Compound; Symmetry; Case; Functional; Result
Ni₃ZnAl₂; P4/mmm; spin-orbit: if heavy; phonons alone in r2SCAN, at 300 K; "phonon-limited electrical resistivity at 300 K (r2SCAN, including any spin-orbit correction) 7.10 uOhm cm; electron mean free path λ at 300 K (r2SCAN, with any SOC correction) 14.3 nm"
Mo₇Re₄RuAl₂; P4/mmm; spin-orbit: if heavy; the Boltzmann equation for a metal (on r2SCAN's electron-phonon coupling, with PBEsol's spin-orbit correction); "phonon-limited electrical resistivity at 300 K (r2SCAN, including any spin-orbit correction) 36.02 uOhm cm; ρel-ph (T = 300 K, lowest-resistivity direction) 25.35 uOhm cm; ratio of the largest to the smallest principal resistivity 8.98; electron mean free path λ at 300 K (r2SCAN, with any SOC correction) 6.2 nm; Drude relaxation time at 300 K (r2SCAN, with any spin-orbit correction) 10.8 fs; r2SCAN square-wire resistivity ρ (w = 8 nm, T = 300 K, any SOC correction included) 37.0 uOhm cm"
La₅AuTe₄; I4/mmm; spin-orbit: if heavy; the Boltzmann equation for a metal (on r2SCAN's electron-phonon coupling, with PBEsol's spin-orbit correction); "phonon-limited electrical resistivity at 300 K (r2SCAN, including any spin-orbit correction) 105.14 uOhm cm; phonon-limited resistivity at 300 K along the most conductive direction (r2SCAN, with any spin-orbit correction) 79.76 uOhm cm; resistivity anisotropy ρ_max/ρ_min (r2SCAN, with any spin-orbit correction) 3.62; electron mean free path λ at 300 K (r2SCAN, with any SOC correction) 3.4 nm; Drude relaxation time at 300 K 7.6 fs; r2SCAN square-wire resistivity ρ (w = 8 nm, T = 300 K, any SOC correction included) 102.0 uOhm cm"
LiAg₄Au₄; I4/mmm; spin-orbit: if heavy; the Boltzmann equation for a metal (on r2SCAN's electron-phonon coupling, with PBEsol's spin-orbit correction); "phonon-limited electrical resistivity at 300 K (r2SCAN, including any spin-orbit correction) 5.58 uOhm cm; phonon-limited resistivity at 300 K along the most conductive direction (r2SCAN, with any spin-orbit correction) 5.16 uOhm cm; resistivity anisotropy ρ_max/ρ_min (r2SCAN, with any spin-orbit correction) 1.29; electron mean free path λ at 300 K (r2SCAN, with any SOC correction) 24.0 nm; Drude relaxation time at 300 K (r2SCAN, with any spin-orbit correction) 21.0 fs; r2SCAN square-wire resistivity ρ (w = 8 nm, T = 300 K, any SOC correction included) 19.2 uOhm cm"
Sc₂NbB₅; Cmcm; spin-orbit: if heavy; phonons alone in r2SCAN, at 300 K; "phonon-limited electrical resistivity at 300 K (r2SCAN, including any spin-orbit correction) 16.56 uOhm cm; electron mean free path λ at 300 K (r2SCAN, with any SOC correction) 9.7 nm"
titanium phosphide; P6₃/mmc; spin-orbit: if heavy; phonons alone in r2SCAN, at 300 K; "phonon-limited electrical resistivity at 300 K (r2SCAN, including any spin-orbit correction) 27.29 uOhm cm; electron mean free path λ at 300 K (r2SCAN, with any SOC correction) 8.5 nm"
Hf3ZrB6; Amm2; spin-orbit: if heavy; the Boltzmann equation for a metal (on r2SCAN's electron-phonon coupling, with PBEsol's spin-orbit correction); "phonon-limited electrical resistivity at 300 K (r2SCAN, including any spin-orbit correction) 15.19 uOhm cm; ρel-ph (T = 300 K, lowest-resistivity direction) 11.56 uOhm cm; ratio of the largest to the smallest principal resistivity 1.62; electron mean free path λ at 300 K (r2SCAN, with any SOC correction) 12.8 nm; Drude relaxation time at 300 K (r2SCAN, with any spin-orbit correction) 18.8 fs; r2SCAN square-wire resistivity ρ (w = 8 nm, T = 300 K, any SOC correction included) 21.7 uOhm cm"
W2RhPt3; Pmm2; spin-orbit: if heavy; the Boltzmann equation for a metal (on r2SCAN's electron-phonon coupling, with PBEsol's spin-orbit correction); "phonon-limited electrical resistivity at 300 K (r2SCAN, including any spin-orbit correction) 13.88 uOhm cm; phonon-limited resistivity at 300 K along the most conductive direction (r2SCAN, with any spin-orbit correction) 7.73 uOhm cm; resistivity anisotropy ρ_max/ρ_min (r2SCAN, with any spin-orbit correction) 5.60; electron mean free path λ at 300 K (r2SCAN, with any SOC correction) 7.7 nm; Drude relaxation time at 300 K (r2SCAN, with any spin-orbit correction) 10.2 fs; ρ(300 K) for 8 nm × 8 nm wire 11.6 uOhm cm"
Li₂PdPt; P6̄m2; spin-orbit: if heavy; the Boltzmann equation for a metal (on r2SCAN's electron-phonon coupling, with PBEsol's spin-orbit correction); "phonon-limited electrical resistivity at 300 K (r2SCAN, including any spin-orbit correction) 4.39 uOhm cm; phonon-limited resistivity at 300 K along the most conductive direction (r2SCAN, with any spin-orbit correction) 3.27 uOhm cm; resistivity anisotropy ρ_max/ρ_min (r2SCAN, with any spin-orbit correction) 4.26; electron mean free path λ at 300 K (r2SCAN, with any SOC correction) 28.2 nm; Drude relaxation time at 300 K (r2SCAN, with any spin-orbit correction) 28.4 fs; r2SCAN square-wire resistivity ρ (w = 8 nm, T = 300 K, any SOC correction included) 7.7 uOhm cm"
Na₅Ca₂N; R3̄m; spin-orbit: if heavy; phonons alone in r2SCAN, at 300 K; "phonon-limited electrical resistivity at 300 K (r2SCAN, including any spin-orbit correction) 5.14 uOhm cm; electron mean free path λ at 300 K (r2SCAN, with any SOC correction) 34.5 nm"
zirconium silicon telluride; P4/nmm; spin-orbit: if heavy; the Boltzmann equation for a metal (on r2SCAN's electron-phonon coupling, with PBEsol's spin-orbit correction); "phonon-limited electrical resistivity at 300 K (r2SCAN, including any spin-orbit correction) 25.66 uOhm cm; ρel-ph (T = 300 K, lowest-resistivity direction) 17.80 uOhm cm; ratio of the largest to the smallest principal resistivity 12.45; electron mean free path λ at 300 K (r2SCAN, with any SOC correction) 13.8 nm; Drude relaxation time at 300 K (r2SCAN, with any spin-orbit correction) 22.1 fs; r2SCAN square-wire resistivity ρ (w = 8 nm, T = 300 K, any SOC correction included) 43.2 uOhm cm"